DFT results

formula	case	functional	remark	thermodynamic transition level ε(0/-2) relative to the valence band maximum of amorphous Al2O3 [eV]
interstitial O near the interface of amorphous Al2O3 on amorphous SiO2	0.9 Å into the amorphous Al2O3 from interface 2, bonded to 4 Al at charge +2, bonded to 4 Al at charge -2	HISS	one site in one model; the defect moves or rebonds away from this site; the same calculation in HSE06 missed its lab check	2.03